First-principles data

With DFT-HSE06, we obtain for the B_Mg-Ti_Mg associate in MgO (magnesium oxide) (charge +2, spin 1/2, about C1 symmetry, nucleus: O with 1 Ti at 2.09 Å and 5 Mg at 2.11 to 2.12 Å, 2.09 Å from the atom with the most spin) a smallest-magnitude principal value of the ¹⁷O hyperfine tensor of 4.67 MHz, a principal component of A(¹⁷O) with the second-largest magnitude of 5.13 MHz, a principal component of A(¹⁷O) with the largest absolute value of -7.05 MHz and a core spin-polarisation contribution to A_iso(¹⁷O) of 1.87 MHz. Calculations on Se-doped AlP (F-43m, 7.6×10²⁰ cm⁻³, 3.12% of P sites substituted) (periodic dopants in charge state q = 0, undoped lattice parameters from r2SCAN, w/o SOC) with TASK on r²SCAN geometries (remark: not checked against measurements) yield an electron Fermi energy (EF − Ec) with the donors replaced by host atoms and their electrons compensated by jellium of 0.376 eV. Calculations on gaseous MoF2Cl4 (name: tetrachlorodifluoromolybdenum) with ωB97M-V//ωB97X-D3(BJ) (remark: not checked against measurements; unsure, as CCSD(T) disagrees) yield an anion vertical detachment energy of 5.39 eV. Calculations on a loss peak (mostly the scissor of NH2 bonded to Ga) in the infrared difference spectrum (after less before, reacting groups only, field normal to the surface, 20 cm-1 line width) of the step N-H* + HfCl4 → N-HfCl3* + HCl on GaN(10-10), with one NH2 on each top Ga and one H on each top N (1.0 nm² cell) with r²SCAN+rVV10 (remark: not checked against measurements; the product may have lower forms) yield an IR intensity loss per cell (equivalent single line of the same peak height) of 37 km/mol. Calculations on Ag substituting for one Si atom at a depth of 0.7 Å in Si/Ti-terminated TiSi(210) (axes b < c < a) with BEEF-vdW on rescaled rev-vdW-DF2 geometries (remark: the same calculation in rev-vdW-DF2 missed its lab check on pure metals) yield an E_f(Ag_Si) with respect to solid Ag and Si of 2.56 eV and a segregation energy E_seg with respect to the same type of site at a depth of 5.0 Å (negative if this site is favoured) of -0.17 eV. Calculations on the removal of one surface atom as HfCl4(g) on initially bare amorphous HfO2, after adsorbing 10.0 HCl per nm² (1.20 nm² cell) with r²SCAN+rVV10 (remark: not checked against measurements; a rebuilt layer, which a real surface needn't reach; an upper bound; one patch of a glass that a learned potential made) yield a lowest removal energy found among the sites, with any ligands supplied by the surface of 2.14 eV. Calculations on atomic N adsorbed on amorphous Si3N4 with 4.3 F and 4.3 NH per nm² (surface coverage 0.86 /nm²) with r²SCAN+rVV10 (remark: one small patch, and a learned potential made the glass; the surface is metastable, as it has a lower form; a bond of the surface opens) yield an E_def(surface) of 5.69 eV, an adsorbate-surface interaction energy relative to the deformed fragments of -8.55 eV, a nonlocal dispersion contribution to the adsorption energy of -0.12 eV, an adsorption-induced change in zero-point energy of 0.15 eV and a highest harmonic vibrational frequency of the adsorbate of 1451 cm^-1. Calculations on an extra Ag atom in amorphous silicon oxycarbide with 9% C and no H (mean over cells' lowest sites) with HSE06 on r²SCAN geometries (remark: not checked against measurements; the glass is a bond-switching model) yield an ε(-/+) − Ev of 3.76 eV. With optB86b-vdW on r²SCAN geometries, we obtain for vacancy-mediated Sc diffusion in NiAl (nickel monoaluminide) (Pm-3m, No. 221) (substitutional on the Ni site, paired with V_Ni) (remark: not checked against measurements) a solute–vacancy binding energy (positive = attractive) of 0.19 eV. Calculations on H3O⁺-mediated acid hydrolysis of Si(OH)3-F at the silicon–fluorine bond in aqueous media (no further explicit solvent waters, etchant at 1 M, associative pathway) with ωB97M-V/SMD//B3LYP-D4 (remark: this method missed its lab check; the change with temperature is unreliable; with so few waters the barrier may be far off) yield an overall free-energy barrier ΔG‡ (80 °C, largest climb from the reactants or any earlier minimum) of 147.4 kJ mol⁻¹, a log10 of the Eyring rate constant per bond (s⁻¹) at 80 °C and 1 M etchant of -8.9, an overall free-energy barrier ΔG‡ (160 °C, largest climb from the reactants or any earlier minimum) of 157.9 kJ mol⁻¹ and a log10 of the Eyring rate constant per bond (s⁻¹) at 160 °C and 1 M etchant of -6.1. Calculations on the recoil ejection of Al from the surface of uncovered Al(100) substrate (outward kick perpendicular to the surface on the Al atom (12 Al-Al surface bonds, 2.03 Å below the top atom), 1.27 nm² supercell at 0 K, one trajectory after 12.36 eV recoil) with r²SCAN molecular dynamics yield a displacement of Al along the outward surface normal after 118.74 fs of 6.52 angstrom and a displacement of Al along the outward surface normal after 135.32 fs of 7.06 angstrom. With RPBE, we obtain for Ta on the Al site at the coincidence interface between RuAl(110) and O-terminated α-quartz SiO2(0001) (area per solute 1.26 nm², supercell with 10:6 surface cells, rotation angle 0°, in-plane strains in SiO2 of 1.1% and -1%) (remark: not checked against measurements; an idealized interface, with no sites tried inside the SiO2; the partner has distorted; the host has moments that may be an artifact; the interface was relaxed in a higher electronic state) a segregation energy at the most stable site, relative to a substitutional site in bulk RuAl (negative = favorable segregation) of 0.44 eV. With DFT-r2SCAN, we obtain for an O atom (bonded to 2 In and 1 Ga; 3.92 Å from the defect) at interstitial H (charge +1; as a hydroxyl; nearest metals In at 2.5 Å, Ga at 2.7 Å, In at 2.7 Å, In at 2.8 Å and Ga at 2.9 Å) in amorphous indium-gallium oxide (1:1 In:Ga) (remark: not checked against measurements; a learned potential made the glass; without the cell's charged background, about 0.2 eV higher per unit of positive charge; with the core hole its sign may differ) an initial-state O 1s core-level binding energy shift relative to the O average in the defect-free film of -0.50 eV and a change in the atom's initial-state O 1s binding energy on introducing the defect of 0.06 eV. Calculations on interstitial O in amorphous In-Ga-Zn oxide (In:Ga:Zn = 2:3:1) (mean over sites) with DD-PBE0 (remark: a learned potential made the glass; not checked against measurements; it may sooner change its charge at most sites; a lower hop is often missed) yield a lowest single-hop barrier (charge 0, the O-O bond passes to another pair of O) of 1.49 eV. Calculations on the Sn_Si-Cu_i associate in Si (silicon) (overall spin moment 0 μB when the defect charge is +1, 1 μB when it is 0) with DFT-HSE06 (remark: depends on the cell's size) yield an ε(0/+) − Ev of 1.07 eV and a donor ionization energy (0/+) of 0.08 eV. With rev-vdW-DF2, we obtain for a bilayer of GaSe-type Ga2SeTe (Se-Ga-Ga-Te from the bottom) on ZrSe2 midway between AbC AbbA and AbC BccB stacking (stacking order: bottom → top, anions: uppercase, in-plane lattices: strained to match) (remark: not checked against measurements; rough, as the gap is nearly or fully closed) a change in electrostatic potential from the bottom vacuum to the top vacuum of 399.4 mV. Calculations on Bi on Ga's site in zinc-blende GaSb (F-43m) with DFT-HSE06 yield a shortest Bi–Sb separation, defect charge +2 of 2.87 angstrom, a distance of the Bi atom from the lattice site, charge +2 of 0.13 angstrom, a shortest Bi–Sb separation, defect charge +1 of 2.89 angstrom, a distance of the Bi atom from the lattice site, charge +1 of 0.04 angstrom, a shortest Bi–Sb separation, defect charge 0 of 2.93 angstrom and a distance of the Bi atom from the lattice site, charge 0 of 0.64 angstrom. With r²SCAN+rVV10, we obtain for the reaction Zr* + 4 F* + 2 CH3OH(g) → Zr vacancy + ZrF2(OCH3)2(g) + 2 HF(g) at a top Zr atom (originally bonded to 6 F; already out on the surface, 6.4 Å from its lattice site) on F-terminated m-ZrO2(-111) (18.0 F nm⁻²) (rebuilt surface structure, A_cell = 1.33 nm²) (remark: this method missed its lab check on which materials etch; the surface has many rebuilt forms, and lower ones may exist; the surface is metastable, as it has a lower form) a ΔE_rxn per atom removed (overall reaction) of 3.36 eV. Calculations on a Ga atom (neighbours O at 1.83, 1.84 and 1.94 Å; H at 1.54 Å; nearest metal Ga at 2.91 Å; 1.54 Å from the defect) at interstitial H (charge -1; as H on metal; nearest metals Ga at 1.5 Å, Ga at 2.6 Å, Ga at 3.4 Å, Ga at 3.4 Å and Ga at 3.5 Å) in amorphous Ga2O3 with DFT-r2SCAN (remark: such values missed their lab check; a learned potential made the glass; usually not the lowest form at this charge) yield a nuclear quadrupole coupling constant C_Q of ⁷¹Ga of -25.3 MHz and an EFG tensor asymmetry of 0.76. Calculations on As on Si's site next to interstitial C in 4H-SiC (P63mc) (4H polytype, charge 0, Cs symmetry) with HSE06 at r²SCAN's lattice yield a C–C bond length at the defect of 1.399 angstrom. Calculations on the reaction SiH2I2* → SiHI2* + H* on Si-terminated tetragonal MoSi2(112) precovered with 14.5 F per nm² (1.24 nm² cell) with harmonic transition-state theory on rev-vdW-DF2 (remark: this method missed its lab check on clean surfaces' barriers; the layer has a lower arrangement that the search missed; the surface itself rearranges; the layer rearranges into a higher form than its reference, and a lower one may exist; may include a further rebuilding of the surface) yield a log10(reaction probability per collision from the gas) at 300 °C, site blocking by the layer ignored of -11.9. With RPBE//r²SCAN+rVV10, we obtain for initially pristine α-MoO3(010) with HBr adsorbed at 1.5 nm⁻² (surface area of 1.29 nm² per cell) (remark: the slab may be too thin) an E_vac(modified) − E_vac(unmodified), each relative to the potential deep in the slab of -0.02 eV. Calculations on the aqueous cleavage of the Si-B bond of SiH2(OH)-BH3⁻ (a cluster model of boron-doped silicon) by water (helped by NH3) (explicit solvation by 3 extra waters, 1 molar etchant, direct channel, not via an adduct) with PBE0-D3(BJ)/SMD//B3LYP-D4 (remark: this method missed its lab check; the change with temperature is unreliable) yield a log10 of the Eyring rate constant per bond (s⁻¹) at 80 °C and 1 M etchant of -8.1. Calculations on SiH3N(CH3)2/Cl-covered δ-Ni2Si(100) (b < a < c, Ni-terminated, 5.7 Cl/nm²) (in-plane cell area 1.05 nm²) with rev-vdW-DF2 (remark: this method missed its lab check on clean surfaces; the layer rearranges into a higher form than its reference, and a lower one may exist; it may split as it lands; an adsorbed state may be short-lived) yield an adsorption energy penalty vs. the clean surface (positive = weaker binding) of 0.54 eV. With LDA on PBEsol geometries, we obtain for structurally amorphous W48B12N40 (from a melt-quench simulation) (remark: some light atoms bonded to each other; not fully relaxed; a learned potential made the glass) a N(EF) of 0.37 states/(eV atom). With G0W0@ωB97X-D3(BJ)//ωB97X-D3(BJ), we obtain for gaseous SiMe(OMe)3 (name: trimethoxy(methyl)silane) an ionization energy of occupied level 13, counted from the highest, degenerate levels grouped of 17.9 eV. With r²SCAN-D4/SMD//B3LYP-D4, we obtain for the aqueous cleavage of the Hf-N bond of HfF3-NH2 (a cluster model of the oxidised surface of a nitride of Hf) by OH⁻ (3 further explicit waters, etchant at 1 mol/L, hydrolysis) (remark: this method missed its lab check; includes the metal's uptake of water; the metal may hold too few waters) a free energy of the pre-reaction complex with respect to the isolated reactants at 25 °C of -196.1 kJ mol⁻¹, a ΔG‡ (Hf–N cleavage, 25 °C, vs. separated reactants) of -148.7 kJ mol⁻¹ and a product-complex free energy at 25 °C, referenced to the free reactants of -192.1 kJ mol⁻¹. With DFT-r2SCAN, we obtain for interstitial O in amorphous In-Ga-Zn oxide (In:Ga:Zn = 5:1:6) (at a site where it rests at charge 0 as a peroxide ion, with O bonded to In at 2.17 Å, Zn at 2.21 Å, In at 2.55 Å, and O bonded to In at 2.13 Å, In at 2.38 Å, In at 2.41 Å) (remark: a learned potential made the glass; not checked against measurements, and a related check on crystals missed; the RPA puts such levels lower in energy; one site in one model) an Ec − ε(2-/0) of 0.68 eV. With DFT-HSE06, we obtain for the S_O-Zr_Si associate in alpha-quartz silica (P3_221, No. 154) (most favourable atomic arrangement for each defect charge) (remark: the supercell may bias an open shell's anisotropy; not checked against measurements) a slope of defect formation energy vs. (001) biaxial tensile strain, charge state +1, Fermi level at VBM of -87 meV/%, a strain derivative of the defect formation energy for uniaxial stress along [100] (tensile strain positive), charge state +1, EF at the VBM, minimum over defect orientations of -88 meV/% and a max. dE_f/dε over orientations (uniaxial stress ∥ [100], tensile ε > 0, q = +1, EF = E_VBM) of 43 meV/%. Calculations on the reaction RuH2(PF3)* → RuH(PF3)* + H* on Al/Ru-terminated RuAl(110) with harmonic transition-state theory on RPBE//rev-vdW-DF2 (remark: a ligand is bound by another atom than usual) yield a log10(k1/s⁻¹), forward step, T = 200 °C of 12.6, a log10(k1/s⁻¹), forward step, T = 300 °C of 12.8, a log10(k1/s⁻¹), forward step, T = 400 °C of 12.9 and a log10 of the site-normalized backward rate constant in s⁻¹ at unit coverages, 300 °C of 9.8. Calculations on the gas-phase reaction RhF3 + NH3 → RhF2(NH2) + HF with CCSD(T)//PBE0-D3(BJ) (remark: not checked against measurements; a ground state's spin is unsure; the program warned about an electronic state; a large T1 diagnostic) yield an enthalpy change of the reaction at 298 K of -64.5 kJ mol⁻¹. Calculations on a single Co adatom on Mo(110) with Zn in a quarter of its top layer with transition-state theory on PBEsol with r²SCAN+rVV10's prefactor (remark: not checked against measurements; the added element's arrangement is assumed) yield a single-path hopping rate in the most favorable direction at 25 °C of 0.0012 s⁻¹, a single-path hopping rate in the most favorable direction at 100 °C of 1.4 s⁻¹, a single-path hopping rate in the most favorable direction at 250 °C of 4600 s⁻¹ and a single-path hopping rate in the most favorable direction at 400 °C of 400000 s⁻¹.